When BaCuBi (P-6m2, hexagonal) is calculated with vdW-DF2 (remark: without LO-TO splitting), the maximum zone-center phonon frequency (no LO-TO splitting) is 117 cm^-1.
When BaAg2As2 (I4/mmm, tetragonal) (keeping the BaAg2Si2 lattice) is calculated with SevenNet-l3i5 (machine-learned potential) (remark: without LO-TO splitting), the maximum zone-center phonon frequency (no LO-TO splitting) is 219 cm^-1.
When Fe3Zn (Pm-3m) is calculated with hybrid DFT (HSE06) (remark: without LO-TO splitting), the maximum zone-center phonon frequency (no LO-TO splitting) is 250 cm^-1.
When CdAs2 (I4122) (-1.6% uniaxial strain along [001]) is calculated with DFT (r2SCAN) (remark: without LO-TO splitting), the maximum zone-center phonon frequency (no LO-TO splitting) is 256 cm^-1.
When FeB-type TiSi (Pnma) (+1.6% biaxial strain in the (100) plane) is calculated with vdW-DF2 (remark: without LO-TO splitting), the maximum zone-center phonon frequency (no LO-TO splitting) is 399 cm^-1.
We ran HSE06+D3 on Sr2SI2 (P-3m1) (remark: without LO-TO splitting) and found that its maximum zone-center phonon frequency (no LO-TO splitting) is 221 cm^-1.
When CaCu2Ag2 (I4/mmm, tetragonal) is calculated with PET-OMat-S (machine-learned potential) (remark: without LO-TO splitting), the maximum zone-center phonon frequency (no LO-TO splitting) is 239 cm^-1.
We ran DFT (r2SCAN) on Y2Sc3AgSe8 (R3m, rhombohedral) (remark: without LO-TO splitting) and found that its maximum zone-center phonon frequency (no LO-TO splitting) is 280 cm^-1.